Relaxed structures from a DFT study of one Sc atom on free-standing monolayer 1T-HfSe2 with one Se vacancy in the upper face

They can include metastable forms and reference structures, such as a clean host or a free molecule. Learned potentials proposed many of the starting structures, and made any amorphous part.

A slab (Hf16ScSe31, net moment 1 μB), relaxed in r2SCAN+rVV10:
48
Lattice="15.019 0 0 -7.5095 13.0068 0 0 0 17" pbc="T T F"
Se 5.544 11.875 6.527
Se 0.048 2.177 6.714
Se -5.602 11.963 6.714
Se 3.858 2.229 6.822
Se 11.132 2.207 6.788
Se 7.476 8.541 6.787
Se 3.754 8.609 6.821
Se 1.821 11.957 6.822
Se 7.487 2.199 6.921
Se -1.912 5.401 6.854
Se 1.915 5.407 6.863
Se 5.647 5.387 6.921
Se 9.367 5.41 6.92
Se -3.79 8.654 6.854
Se -0.019 8.663 6.856
Se -1.871 11.966 6.863
Hf 13.127 1.078 8.023
Hf 7.495 10.833 8.023
Hf 2.016 1.166 8.169
Hf 3.773 10.852 8.249
Hf 9.383 1.092 8.425
Hf -0.007 4.362 8.37
Hf -1.895 7.58 8.413
Hf 1.878 7.618 8.394
Hf 5.635 7.583 8.423
Hf -3.738 10.823 8.371
Hf 0.025 10.828 8.394
Hf 5.69 1.078 8.488
Hf 7.511 4.338 8.549
Hf 11.249 4.327 8.456
Hf 3.778 4.392 8.488
Hf 9.369 7.58 8.455
Se 3.63 0.018 9.907
Se 11.364 0.009 9.908
Se 1.828 3.139 9.907
Se 13.217 3.06 9.857
Se -0.006 6.482 9.948
Se -1.901 9.764 9.949
Se 1.94 9.793 9.938
Se 5.687 9.839 9.907
Se 9.256 9.92 9.857
Se 9.433 3.228 10.044
Se -3.747 6.511 9.998
Se 3.734 6.538 10.008
Se 7.51 6.558 10.043
Se 0.017 12.974 10.009
Se 5.62 3.247 10.065
Sc 6.284 12.299 10.473

A slab (Hf16ScSe31, net moment 1 μB), relaxed in r2SCAN+rVV10:
48
Lattice="15.019 0 0 -7.5095 13.0068 0 0 0 17" pbc="T T F"
Se -5.518 11.975 6.588
Se 5.511 11.971 6.577
Se 7.507 8.436 6.7
Se 0.003 2.206 6.758
Se 3.845 2.199 6.873
Se 11.174 2.2 6.877
Se -1.922 5.414 6.894
Se 1.917 5.411 6.889
Se 5.648 5.353 6.937
Se 9.373 5.366 6.945
Se 3.758 8.642 6.863
Se -3.771 8.65 6.879
Se -0.007 8.683 6.883
Se -1.834 12 6.869
Se 1.825 12 6.866
Se 7.513 2.191 7.022
Hf 7.506 10.792 7.748
Hf 1.914 1.111 8.19
Hf 13.115 1.105 8.183
Hf -3.703 10.861 8.311
Hf 3.698 10.854 8.295
Hf -0.003 4.354 8.403
Hf 5.641 7.539 8.4
Hf 9.369 7.545 8.417
Hf -1.876 7.589 8.434
Hf 1.869 7.587 8.427
Hf 5.641 1.096 8.538
Hf 9.387 1.096 8.54
Hf 3.754 4.354 8.523
Hf 11.263 4.354 8.529
Hf -0.001 10.836 8.46
Hf 7.508 4.33 8.612
Se 5.755 9.914 9.79
Se 9.227 9.957 9.797
Se 1.811 3.117 9.933
Se 13.211 3.113 9.934
Se -3.936 12.983 9.942
Se 3.953 12.968 9.944
Se -3.77 6.539 10.03
Se -0.001 6.491 9.986
Se 3.763 6.535 10.021
Se 7.503 6.588 10.045
Se -1.939 9.781 9.972
Se 1.936 9.78 9.965
Se 5.6 3.236 10.122
Se 9.421 3.233 10.124
Se 0.002 12.962 10.076
Sc 7.44 11.844 10.423

A slab (Hf16ScSe31, net moment 1 μB), relaxed in r2SCAN+rVV10:
48
Lattice="15.019 0 0 -7.5095 13.0068 0 0 0 17" pbc="T T F"
Se -0.003 2.239 6.528
Se 5.646 11.848 6.71
Se -5.653 11.851 6.715
Se 3.853 2.236 6.782
Se 11.162 2.235 6.784
Se -1.936 5.424 6.823
Se 1.931 5.422 6.82
Se 7.507 8.526 6.821
Se 7.508 2.163 6.917
Se 5.669 5.397 6.921
Se 9.348 5.396 6.919
Se -3.789 8.617 6.861
Se 3.784 8.616 6.862
Se -0.002 8.663 6.855
Se -1.881 11.933 6.851
Se 1.875 11.933 6.851
Hf 1.879 1.077 8.021
Hf 13.136 1.073 8.021
Hf -0.001 4.289 8.247
Hf 7.506 10.654 8.171
Hf 3.764 4.309 8.42
Hf 11.253 4.307 8.422
Hf -1.857 7.545 8.395
Hf 1.853 7.544 8.395
Hf -3.734 10.805 8.368
Hf -0.002 10.83 8.409
Hf 3.729 10.805 8.367
Hf 5.628 1.076 8.45
Hf 9.385 1.075 8.452
Hf 7.507 4.305 8.548
Hf 5.595 7.515 8.488
Hf 9.418 7.513 8.487
Se 3.546 0.003 9.855
Se 11.467 0.003 9.855
Se 1.833 3.134 9.905
Se 13.187 3.132 9.905
Se -0.002 6.402 9.937
Se -1.897 9.743 9.947
Se 1.893 9.744 9.947
Se 5.704 9.826 9.908
Se 9.309 9.827 9.906
Se 5.584 3.196 10.042
Se 9.431 3.195 10.041
Se -3.72 6.476 10.007
Se 3.715 6.476 10.008
Se -0.003 12.969 9.995
Se 7.508 6.488 10.064
Sc 0.002 1.386 10.472

A slab (Hf16ScSe31, net moment 1 μB), relaxed in r2SCAN+rVV10:
48
Lattice="15.019 0 0 -7.5095 13.0068 0 0 0 17" pbc="T T F"
Sc -0.002 0.001 6.444
Se -0.002 2.377 7.206
Se -5.454 11.819 7.207
Se 5.45 11.82 7.207
Se 3.775 2.182 7.335
Se 11.24 2.182 7.334
Se 7.508 8.647 7.335
Se 7.507 2.185 7.445
Se -1.906 5.442 7.403
Se 1.902 5.443 7.403
Se 5.644 5.413 7.445
Se 9.371 5.413 7.445
Se -3.751 8.639 7.403
Se 3.747 8.639 7.403
Se -0.002 8.673 7.419
Se -1.848 11.936 7.403
Se 1.844 11.936 7.404
Hf 1.921 1.111 8.785
Hf 13.094 1.111 8.785
Hf 7.508 10.788 8.786
Hf 5.639 1.072 8.983
Hf 9.376 1.073 8.983
Hf 7.508 4.336 9.049
Hf -0.002 4.407 8.953
Hf 3.747 4.351 8.983
Hf 11.269 4.351 8.983
Hf -1.878 7.59 8.978
Hf 1.874 7.589 8.978
Hf 5.614 7.587 8.983
Hf 9.4 7.586 8.983
Hf -3.696 10.805 8.954
Hf -0.002 10.839 8.978
Hf 3.692 10.805 8.954
Se 3.635 0.009 10.449
Se 11.38 0.009 10.449
Se 1.823 3.147 10.449
Se 13.192 3.147 10.449
Se 5.696 9.855 10.45
Se 9.32 9.855 10.45
Se 5.601 3.237 10.548
Se 9.414 3.236 10.549
Se -0.002 6.496 10.547
Se 7.508 6.538 10.548
Se -1.887 9.76 10.547
Se 1.883 9.76 10.547
Se 7.507 0.001 10.556
Se -3.756 6.505 10.556
Se 3.752 6.505 10.556

A slab (Hf16ScSe31, net moment 1 μB), relaxed in r2SCAN+rVV10:
48
Lattice="15.019 0 0 -7.5095 13.0068 0 0 0 17" pbc="T T F"
Sc 7.507 10.804 6.257
Se 3.908 2.253 7.4
Se 11.108 2.253 7.401
Se -1.898 5.427 7.498
Se 1.894 5.427 7.498
Se 5.648 5.439 7.547
Se 9.367 5.439 7.547
Se 7.508 8.534 7.456
Se -3.769 8.671 7.548
Se -0.002 8.67 7.496
Se 3.765 8.672 7.548
Se -1.888 11.923 7.539
Se 1.883 11.923 7.539
Se -0.002 2.07 7.583
Se 7.507 2.188 7.558
Se -5.668 11.935 7.588
Se 5.663 11.935 7.588
Hf 2.149 1.306 8.878
Hf 12.866 1.306 8.879
Hf -0.002 4.38 9.028
Hf 5.706 1.077 9.126
Hf 9.308 1.077 9.126
Hf 3.804 4.427 9.126
Hf 11.211 4.427 9.127
Hf -1.857 7.574 9.066
Hf 1.852 7.574 9.066
Hf 7.507 10.515 9.126
Hf -3.669 10.782 9.146
Hf -0.002 10.833 9.069
Hf 3.665 10.782 9.147
Hf 7.508 4.356 9.168
Hf 5.551 7.538 9.184
Hf 9.464 7.537 9.185
Se 3.658 0.028 10.572
Se 11.357 0.029 10.573
Se 1.867 3.206 10.588
Se 13.147 3.206 10.589
Se -0.003 6.472 10.634
Se 5.621 3.247 10.682
Se 9.394 3.246 10.682
Se -3.713 6.511 10.743
Se 3.709 6.511 10.743
Se 7.507 6.511 10.68
Se -1.857 9.728 10.683
Se 1.852 9.728 10.683
Se -5.615 9.767 10.712
Se 5.611 9.768 10.713
Se -0.002 12.983 10.722

A slab (Hf16ScSe31, net moment 1 μB), relaxed in r2SCAN+rVV10:
48
Lattice="15.019 0 0 -7.5095 13.0068 0 0 0 17" pbc="T T F"
Sc 11.236 0.012 6.367
Se 11.09 2.388 7.216
Se 3.916 2.264 7.316
Se 7.508 8.513 7.324
Se 1.734 11.863 7.336
Se 7.514 2.184 7.433
Se -1.882 5.427 7.428
Se 9.351 5.448 7.449
Se -0.022 8.668 7.437
Se 3.748 8.7 7.439
Se -1.889 11.927 7.449
Se 5.749 11.902 7.381
Se -0.042 2.055 7.544
Se 1.884 5.412 7.458
Se 5.635 5.427 7.461
Se -3.761 8.657 7.462
Se -5.689 11.953 7.501
Hf 2.171 1.241 8.745
Hf 12.782 1.223 8.806
Hf 7.533 10.517 8.791
Hf 5.767 1.065 9.036
Hf 9.407 1.052 8.993
Hf -0.026 4.346 8.989
Hf 11.247 4.349 9.028
Hf 3.779 4.422 9.041
Hf -1.875 7.57 9.015
Hf 1.859 7.639 8.972
Hf 5.582 7.569 9.02
Hf -3.727 10.827 8.995
Hf -0.026 10.813 9.044
Hf 3.747 10.954 8.98
Hf 7.541 4.326 9.066
Hf 9.452 7.498 9.066
Se 3.691 0.049 10.495
Se 1.882 3.166 10.494
Se 13.125 3.198 10.513
Se 1.905 9.76 10.54
Se 5.686 9.825 10.499
Se 9.323 9.777 10.516
Se 11.322 0.029 10.61
Se 5.629 3.241 10.568
Se 9.388 3.23 10.575
Se -3.734 6.493 10.633
Se 0.007 6.483 10.558
Se 3.744 6.53 10.601
Se 7.493 6.514 10.579
Se -1.899 9.755 10.597
Se 0.028 12.985 10.598

A slab (Hf16ScSe31, net moment 1 μB), relaxed in r2SCAN+rVV10:
48
Lattice="15.019 0 0 -7.5095 13.0068 0 0 0 17" pbc="T T F"
Sc 14.997 0.015 6.364
Se 3.91 2.257 7.274
Se 11.111 2.256 7.251
Se 7.509 8.491 7.275
Se 0.009 2.264 7.419
Se -1.882 5.434 7.422
Se 1.882 5.441 7.438
Se -3.751 8.66 7.438
Se 0.003 8.669 7.429
Se 3.739 8.655 7.438
Se -5.593 11.899 7.434
Se -1.866 11.925 7.437
Se 1.863 11.92 7.422
Se 5.557 11.869 7.419
Se 7.51 2.191 7.458
Se 5.65 5.408 7.451
Se 9.367 5.407 7.458
Hf 12.843 1.258 8.71
Hf 2.179 1.285 8.755
Hf 7.487 10.476 8.756
Hf 5.712 1.07 9.032
Hf 9.317 1.058 9.026
Hf -0.004 4.428 9.026
Hf 3.768 4.426 9.024
Hf 11.252 4.41 9.026
Hf 5.56 7.528 9.024
Hf 9.44 7.524 9.032
Hf -1.864 7.578 8.991
Hf 1.867 7.593 9.002
Hf -3.645 10.776 9.018
Hf 0.014 10.831 8.99
Hf 3.672 10.795 9.025
Hf 7.514 4.333 9.096
Se 3.673 0.039 10.472
Se 11.347 0.056 10.479
Se 1.866 3.17 10.503
Se 13.134 3.154 10.481
Se 5.697 9.806 10.502
Se 9.313 9.806 10.472
Se 5.609 3.246 10.577
Se 9.406 3.241 10.582
Se -3.744 6.508 10.626
Se -0.008 6.515 10.598
Se 3.74 6.512 10.636
Se 7.503 6.526 10.577
Se -1.874 9.754 10.602
Se 1.864 9.757 10.597
Se 0.002 12.996 10.626

A slab (Hf16ScSe31, net moment 1 μB), relaxed in r2SCAN+rVV10:
48
Lattice="15.019 0 0 -7.5095 13.0068 0 0 0 17" pbc="T T F"
Se 3.921 2.2 6.638
Se 7.564 8.511 6.638
Se -5.595 11.901 6.649
Se 1.934 5.426 6.701
Se 5.689 5.387 6.7
Se 3.778 8.618 6.703
Se 0.005 2.139 6.771
Se -1.882 5.417 6.814
Se -3.725 8.616 6.785
Se 0.013 8.663 6.773
Se -1.815 11.925 6.784
Se 1.877 11.926 6.813
Se 5.658 11.934 6.771
Se 7.539 2.132 6.856
Se 9.431 5.413 6.855
Se 11.371 2.106 7.575
Hf 2.081 1.164 8.02
Hf 7.542 10.623 8.018
Hf 3.827 4.344 8.292
Hf 0.115 4.357 8.261
Hf 5.661 7.521 8.293
Hf 1.919 7.563 8.289
Hf 3.795 10.729 8.262
Hf -3.727 10.824 8.252
Hf 5.68 1.062 8.382
Hf 7.495 4.346 8.377
Hf -1.811 7.592 8.356
Hf 9.431 7.558 8.383
Hf 0.028 10.775 8.355
Hf 9.216 0.934 8.496
Sc 13.492 0.883 8.477
Hf 11.304 4.557 8.496
Se 1.952 3.135 9.788
Se 5.772 9.749 9.788
Se -5.678 9.848 9.795
Se -3.857 13 9.796
Se 5.6 3.245 9.913
Se 0.089 6.488 9.881
Se 3.79 6.483 9.859
Se 7.499 6.535 9.914
Se 1.933 9.686 9.881
Se -1.886 9.76 9.895
Se -1.552 3.366 10.095
Se 9.192 3.365 10.083
Se -3.719 6.62 10.062
Se 3.816 12.667 10.097
Se -0.084 12.918 10.061
Hf 11.32 2.135 10.362

A slab (Hf16ScSe31, net moment 1 μB), relaxed in r2SCAN+rVV10:
48
Lattice="15.019 0 0 -7.5095 13.0068 0 0 0 17" pbc="T T F"
Se 5.635 11.179 6.106
Se 7.566 8.269 6.599
Se 1.927 11.942 6.622
Se 3.739 8.276 6.711
Se 0.023 8.626 6.817
Se -3.7 8.709 6.83
Se -1.886 11.968 6.846
Se 7.467 2.162 6.912
Se 9.341 5.395 6.903
Se 3.775 2.201 6.983
Se 11.193 2.491 6.978
Se 5.643 5.207 6.98
Se -5.744 12.137 6.955
Sc 12.636 0.392 7.115
Se -1.705 5.423 7.136
Se 1.763 5.187 7.155
Hf 7.477 10.4 7.861
Hf 3.697 10.497 8.011
Se -0.493 1.83 8.121
Hf 9.334 0.953 8.32
Hf 0.001 10.794 8.306
Hf 5.662 7.387 8.382
Hf 1.846 7.491 8.424
Hf 9.505 7.535 8.425
Hf -3.772 10.83 8.354
Hf 5.741 1.06 8.526
Hf -1.877 7.683 8.501
Hf 2.126 1.179 8.563
Hf 7.638 4.294 8.575
Hf 11.277 4.823 8.61
Hf 3.779 4.338 8.693
Hf -0.105 4.434 9.024
Hf 12.189 2.229 9.474
Se 4.003 12.755 9.485
Se 5.704 9.786 9.643
Se 1.961 9.764 9.823
Se 9.214 9.848 9.77
Se 9.626 3.121 10.016
Se 7.539 6.497 10.011
Se -1.848 9.921 9.965
Se 0.123 12.942 10.001
Se 5.741 3.17 10.131
Se 3.809 6.552 10.087
Se -3.757 12.967 10.07
Se 0.04 6.776 10.194
Se -3.749 6.889 10.242
Se 1.94 3.189 10.275
Se -1.92 4.089 10.894

A slab (Hf16ScSe31, net moment 1 μB), relaxed in r2SCAN+rVV10:
48
Lattice="15.019 0 0 -7.5095 13.0068 0 0 0 17" pbc="T T F"
Se 7.495 8.301 6.38
Se 3.723 8.489 6.644
Se -3.682 8.633 6.631
Se 1.861 11.9 6.564
Se -5.555 12.099 6.62
Se 7.445 2.17 6.707
Se 9.315 5.377 6.667
Se 0.021 8.594 6.726
Se 5.648 11.874 6.716
Se -1.84 11.962 6.666
Se 3.735 2.228 6.801
Se 11.22 2.335 6.829
Se 5.594 5.277 6.797
Se 1.75 5.227 7.003
Se -1.716 5.335 6.98
Hf 7.685 10.482 7.61
Hf 3.683 10.687 8.048
Hf 9.339 1.014 8.142
Se -0.464 1.695 8.137
Hf -3.709 10.802 8.138
Hf 5.688 7.517 8.205
Hf 9.453 7.528 8.176
Hf 0.007 10.791 8.192
Hf 5.721 1.06 8.33
Hf 7.552 4.318 8.348
Hf 1.889 7.518 8.31
Hf -1.856 7.621 8.337
Hf 2.11 1.133 8.361
Hf 11.181 4.692 8.369
Hf 3.79 4.367 8.51
Hf -0.06 4.382 8.868
Hf 12.195 2.111 9.187
Sc 6.118 12.402 9.255
Se 5.804 9.797 9.582
Se 9.283 9.863 9.581
Se 7.565 6.526 9.807
Se 1.927 9.764 9.779
Se -1.866 9.852 9.804
Se 0.033 12.963 9.819
Se 5.743 3.194 9.937
Se 9.53 3.152 9.858
Se 3.835 6.574 9.913
Se 3.61 12.814 9.855
Se -3.761 12.93 9.87
Se -3.803 6.812 9.958
Se 2.026 3.183 10.103
Se 0.045 6.715 10.056
Se -1.999 4.015 10.62
